PW91 predicts that tetragonal molybdenum(IV) oxide has a net spin moment of 0.65 μ_B/atom.
optB88-vdW predicts that MoVN2 (space group R-3m, rhombohedral) has a DOS near EF (about ±0.2 eV) of 0.898 states/eV per atom and a mean Fermi speed of 3.361 10⁵ m/s.
hybrid DFT (HSE06) predicts that Al3PAs2 (space group P3m1) (-2.4% biaxial strain in the (0001) plane) has a calculated band gap Eg of 1.88 eV.
hybrid DFT (HSE06) gives ordered Hg0.5Mg0.5Se (space group P63mc, hexagonal) a calculated minimum direct band gap of 1.148 eV.